Cl₂F₂InRb (space group P4/mmm, tetragonal); r²SCAN+rVV10, averaged at 300 K; avg. m_h* 1.39 m_e
F₆GaTl (space group R-3, rhombohedral); r²SCAN, averaged at 300 K; avg. m_h* 4.43 m_e